[PET-OMAD-S (machine-learned potential)] L10 PtZn(110) surface, 6.1 Å film: surface energy = 1.70 J/m2